Computed values

wurtzite Al0.67Sc0.33N with B on 16.7% of the cation sites, (0001) film at -2% biaxial strain, one quasi-random Al24Sc16B8N48 cell by PBEsol (remark: the same calculation in r2SCAN+rVV10 missed its lab check) -> basal-plane high-frequency permittivity ε∞,11, 3 ∥ c 5.81, ε∞,∥ 5.92
wurtzite AlN with Zn on 6.25% of the cation sites and Mo on 2.08% of the cation sites, stress-free, one quasi-random Al44Zn3MoN48 cell by r2SCAN+rVV10 (remark: this method missed its lab check) -> basal-plane high-frequency permittivity ε∞,11, 3 ∥ c 4.52, ε∞,∥ 4.85
wurtzite GaN doped with 16.7% Y on the cation sites, film orientation (0001), -2% biaxial strain, Ga40Y8N48 simulation cell, one quasi-random structure by r2SCAN+rVV10 (remark: this method missed its lab check) -> basal-plane high-frequency permittivity ε∞,11, 3 ∥ c 5.66, ε∞,∥ 5.88
wurtzite-phase Al0.75Sc0.25N in which 2.08% vacancies on the cation sublattice are compensated by 2.08% vacancies on the nitrogen sublattice, fully relaxed, single Al35Sc12N47 SQS by LDA (remark: the same calculation in r2SCAN+rVV10 missed its lab check) -> basal-plane high-frequency permittivity ε∞,11, 3 ∥ c 5.21, ε∞,∥ 5.56
Be and Hf co-doped wurtzite GaN (25% and 25% of cation sites, respectively), fully relaxed, single Ga24Be12Hf12N48 SQS by LDA (remark: the same calculation in r2SCAN+rVV10 missed its lab check) -> basal-plane high-frequency permittivity ε∞,11, 3 ∥ c 6.36, ε∞,∥ 6.59
wurtzite AlN doped with Be on 18.8% of cation sites and charge-compensated by vacancies on 6.25% of the N sites, fully relaxed, single Al39Be9N45 SQS by r2SCAN (remark: the same calculation in r2SCAN+rVV10 missed its lab check) -> basal-plane high-frequency permittivity ε∞,11, 3 ∥ c 4.15, ε∞,∥ 4.34
Al0.75Sc0.25N (wurtzite), Zr content 6.25% of cation sites, compensating cation vacancies 2.08% of cation sites, fully relaxed, single Al32Sc12Zr3N48 SQS by r2SCAN (remark: the same calculation in r2SCAN+rVV10 missed its lab check) -> basal-plane high-frequency permittivity ε∞,11, 3 ∥ c 5.02, ε∞,∥ 5.30
wurtzite ZnO doped with 66.7% Mg on the cation sites, film orientation (0001), 0% biaxial strain, Mg32Zn16O48 simulation cell, one quasi-random structure by LDA (remark: the same calculation in r2SCAN+rVV10 missed its lab check) -> basal-plane high-frequency permittivity ε∞,11, 3 ∥ c 3.42, ε∞,∥ 3.50
wurtzite GaN with Mg on 8.33% of the cation sites and Hf on 8.33% of the cation sites, (0001) film at 0% biaxial strain, one quasi-random Ga40Mg4Hf4N48 cell by r2SCAN (remark: the same calculation in r2SCAN+rVV10 missed its lab check) -> basal-plane high-frequency permittivity ε∞,11, 3 ∥ c 5.49, ε∞,∥ 5.67
wurtzite Zn0.67Mg0.33O doped with Na on 4.17% of cation sites and charge-compensated by vacancies on 2.08% of the O sites, fully relaxed, single Zn30Mg16Na2O47 SQS by HSE06 (remark: the same calculation in r2SCAN+rVV10 missed its lab check) -> basal-plane high-frequency permittivity ε∞,11, 3 ∥ c 3.27, ε∞,∥ 3.33
wurtzite GaN with Zn on 18.8% of the cation sites and compensating vacancies on 6.25% of the N sites, stress-free, one quasi-random Ga39Zn9N45 cell by PBEsol (remark: the same calculation in r2SCAN+rVV10 missed its lab check; the gap is narrow, which makes responses unsure) -> basal-plane high-frequency permittivity ε∞,11, 3 ∥ c 6.55, ε∞,∥ 6.74
Mg and Ta co-doped wurtzite GaN (33.3% and 16.7% of cation sites, respectively), fully relaxed, single Ga24Mg16Ta8N48 SQS by r2SCAN+rVV10 (remark: this method missed its lab check) -> basal-plane high-frequency permittivity ε∞,11, 3 ∥ c 5.53, ε∞,∥ 5.83